crystal & case & method & remark & result \\
\hline
amorphous Si₃N₄ film surface with NH₂ and NH site densities of 4.3 and 4.3 nm⁻², respectively & reaction Mo(CO)6 → MoC6O6(NH2)* (in which the surface's Si-N bond parts, with what it took from the surface in brackets) at a full inhibitor layer of butanoic acid (bound by nPrCOOH + NH2* → C4H7O2* + NH3; 4.3 per nm²), 1.16 nm² supercell, gas pressure 10 Pa & transition-state theory on HSE06-D3(BJ)//r²SCAN+rVV10 & not checked against measurements; an unconfirmed saddle; its edge-sharing tetrahedra may be unusually reactive; one patch of a glass that a learned potential made; the slab has a lower form; with estimated vibrations & decadic logarithm of the rate coefficient in s⁻¹ for reaction out of the adsorbed state at 250 °C -10.9 \\
the transition state of the gas-phase reaction Hf(CH3)2Cp2 + SiH(OSiH3)3 → HfH(CH3)2Cp + Si(OSiH3)3(cyclo[CHCHCHCHCH]) & singlet path; second reactant: a molecular model of a hydride; surface modeled: silica & ωB97X-D3(BJ) & another of the model's groups binds in the highest saddle, which may lie too low & length of the forming Si–C bond 2.72 angstrom; MBO of the forming Si–C bond 0.21 \\